At the DFT (PBE) level, the neutral Pd vacancy (V_Pd) (next to 5 Al, 6 Pd and 2 Si) in rhombohedral Al₃Pd₄Si in R3, #146 (32-atom cell, from the pure elements) shows a formation energy of 2.00 eV.

At the PET-MAD-S 1.6 (machine-learned potential) level, neutral Sc on the Y site (Sc_Y) in trigonal InScYN₃ in P3m1, #156 (24-atom cell, from the pure elements) shows a formation energy of -0.28 eV.

According to MACE-MPA-0 (machine-learned potential), the neutral In vacancy (V_In) (site 2 of 2) in bixbyite In₂O₃ (40-atom cell, O-rich) has a formation energy of 3.24 eV.

According to rSCAN, neutral Ga on the As site (Ga_As) in wurtzite GaAs in P6₃mc, #186 (36-atom cell, As-rich) (remark: doubtful: it includes the strain energy of another functional's geometry) has a formation energy of 3.20 eV.

At the PET-OMAD-S+D3(BJ) (machine-learned potential) level, a neutral Sb-on-Se antisite (6-fold site) in rhombohedral Sb2Se3 in R-3m (35-atom cell, Sb-rich) shows a formation energy of 0.65 eV.

According to DFT (PBEsol), the neutral Ta vacancy (V_Ta) in orthorhombic Ta₂O₅ in Cmmm, #65 (28-atom cell, O-rich) has a formation energy of 3.41 eV.

At the DFT (PBE) level, the neutral Ir vacancy (V_Ir) in cubic Al₂IrLi in Fm3̄m, #225 (32-atom cell, from the pure elements) shows a formation energy of 3.18 eV.

According to DFT (LDA), a neutral Al vacancy in AlGaO3 in R3c (40-atom cell, from the pure elements) (remark: doubtful: it includes the strain energy of another functional's geometry) has a formation energy of 12.49 eV.

At the SevenNet-l3i5 (machine-learned potential) level, the neutral Se vacancy (V_Se) (site 4 of 7) in trigonal Mo₂Nb₂SSe₇ in P3m1, #156 (36-atom cell, from the pure elements) (remark: doubtful: it includes the strain energy of another functional's geometry) shows a formation energy of 1.81 eV.

According to DFT (LDA), the neutral Sn vacancy (V_Sn) in tetragonal SnMg₂SiN₄ in I4̄, #82 (32-atom cell, from the pure elements) has a formation energy of 8.39 eV.

According to PBEsol+D3(BJ), the neutral Li interstitial (Liᵢ) in trigonal Zn₅CdO₆ in P3m1, #156 (36-atom cell, from the pure elements) (remark: doubtful: it includes the strain energy of another functional's geometry) has a formation energy of -1.84 eV.

At the DFT (PBE) level, the neutral O vacancy (V_O) in orthorhombic BaO₂ in Immm, #71 (under -1.6% of biaxial strain in the (100) plane, 24-atom cell, O-rich) (remark: doubtful: it includes the strain energy of another functional's geometry) shows a formation energy of 0.34 eV.